vdW-DF-cx run on Y2TaPt4Ge3 (space group C222), Au substituting for Pt (site 3 of 3), 1 in 12 finished: density of states within about 0.4 eV of the Fermi level = 0.563 states/eV per atom
hybrid DFT (HSE06) run on Pt2Pd3 (space group I4/mmm), neutral Pd vacancy (next to 4 Pd and 8 Pt), 25-atom cell finished: density of states within about 0.4 eV of the Fermi level = 1.118 states/eV per atom